Task: estimate the r²SCAN+rVV10//rev-vdW-DF2 result for SiH4 on the CH3O-modified TaSi2(10-12) slab (silicon termination, initial CH3O surface density 7.9 per nm²) (1.53 nm² of surface per periodic cell) (remark: the same calculation in rev-vdW-DF2 missed its lab check on clean surfaces; the surface itself rearranges; the layer rearranges into a lower form than its reference; an adsorbed state may be short-lived; it may split as it lands; the layer has a lower arrangement that the search missed; the search may have missed a lower arrangement of the layer; may include a further rebuilding of the surface; the clean surface was searched harder than the layer; it binds differently on the clean surface).
Answer: ΔΔE_ads vs. clean surface (positive = weaker binding) 0.71 eV

Q: What does DD-RSH-CAM give for an Ag dopant on a Hf site in ordered Hf0.5Zr0.5O2 (P21, monoclinic) (alloy with an ordered atomic arrangement) (remark: less sure for a partly filled d or f shell)?
A: The charge-state transition level (+1/0) referenced to the VBM is 1.35 eV, the charge-state transition level (+1/0) under the CBM is 5.37 eV, the charge-state transition level (0/-1) referenced to the VBM is 1.82 eV, the charge-state transition level (0/-1) under the CBM is 4.90 eV, the charge-state transition level (-1/-2) referenced to the VBM is 2.07 eV and the charge-state transition level (-1/-2) under the CBM is 4.65 eV.

Task: estimate the LAK ΔSCF on r²SCAN geometries result for an O atom (neighbours Ga at 1.81 Å (which has 4 O), Zn at 1.90 Å (4 O), Zn at 1.99 Å (4 O)) in amorphous Ga-Zn oxide (Ga:Zn = 1:1) (defect-free, quenched sample 6) (remark: not checked against measurements; a learned potential made the glass).
Answer: core-electron binding energy shift ΔCEBE of O 1s from the O mean in the defect-free film -0.12 eV

Q: What does LDA give for Fe-substituted AlN in the zinc blende structure, with a Fe cation site fraction of 4.17% (zero stress, one Al46Fe2N48 special quasirandom structure (SQS)) (remark: not checked against measurements)?
A: The unit-cell parameter a is 4.347 Å.

Q: What does r²SCAN on HSE06 geometries give for a N vacancy complexed with a Li dopant on an Al site in aluminum nitride AlN (charge +2, spin 1/2, about Cs symmetry, nucleus: N with 3 Al at 1.88 to 1.90 Å and 1 Li at 2.20 Å, with the most spin)?
A: The e²Qq/h (¹⁴N) is 4.69 MHz and the Voronoi atomic spin population ρ is 0.621 electrons.

Q: What does rev-vdW-DF2 give for an ordered monolayer of the alkyne C12H5F17 (R-C≡CH → RCC* + ½ H2, R = 1H,1H,2H,2H-perfluorodecyl) on pristine (100) facet of Cu (surface density 2.63 molecules per nm², 1 in each cell) (remark: this kind of calculation missed its lab check)?
A: The SAM thickness (uncoated surface's top atom to molecules' top atom, H atoms excluded) is 11.2 Å.

Q: What does B2GP-PLYP-D3(BJ)//ωB97X-D3(BJ) give for the gas-phase dissociative ionization e⁻ + Co(C2Me2)(CO)2(NO) → Co(C2Me2)(CO)(NO) + CO⁺ + 2 e⁻ (C2Me2: 2-butyne) (remark: not checked against measurements)?
A: The 0 K thermochemical threshold energy is 15.00 eV.

Q: What does r2SCAN give for Ta at the bcc W Σ9 (114)[1-10] symmetric tilt GB (W-site substitution at the site of greatest compression, GB area per solute 0.85 nm²) (remark: this method missed its lab check)?
A: The E_seg vs. substitutional solute in bulk W (E_seg < 0: segregation favored) is 0.56 eV.

Q: What does harmonic transition-state theory on r²SCAN+rVV10//rev-vdW-DF2 give for the reaction Ni(acac)2* → Ni(acac)* + acac* on Al/Ni-terminated NiAl(110) precovered with 3.0 C2H5 per nm² (1.64 nm² cell, acac: acetylacetonate) (remark: the same calculation in rev-vdW-DF2 missed its lab check on clean surfaces' barriers; the path may rise further; only an estimate, as no saddle converged; may be too fast, as any rise to the separated fragments isn't counted)?
A: The log₁₀ of the forward rate constant kf (s⁻¹) at 200 °C is 5.4, the log₁₀ of the forward rate constant kf (s⁻¹) at 300 °C is 6.5, the log₁₀ of the forward rate constant kf (s⁻¹) at 400 °C is 7.3 and the log₁₀ of the reaction probability per gas-surface collision at 300 °C, without blocking by the layer is 0.0.

Q: What does r2SCAN give for vacancy-mediated migration of Hf in Al3Sc intermetallic (Pm-3m, cubic) (initial configuration Hf on Al site plus V(Al), ground-state pair has Hf shifted to the Sc site) (remark: this method missed its lab check; an upper bound)?
A: The Q at fixed vacancy concentration is 1.10 eV.

Q: What does r²SCAN+rVV10//rev-vdW-DF2 give for the ligand dissociation Al(acac)* → Al* + acac* on the Al/Ru termination of RuAl(110) (acac: acetylacetonate) (remark: the same calculation in rev-vdW-DF2 missed its lab check; a much lower path may exist; DFT didn't follow the whole path; the slab's lower magnetic state isn't used)?
A: The reaction barrier measured from the adsorbed reactant is 1.29 eV.

Task: estimate the PBE0-D3(BJ)//ωB97X-D3(BJ) result for the gas-phase ligand exchange SiHCl3 + In(CH3)3 → SiHCl2CH3 + In(CH3)2Cl (remark: not checked against measurements).
Answer: ΔH_rxn at 298 K -85.9 kJ mol⁻¹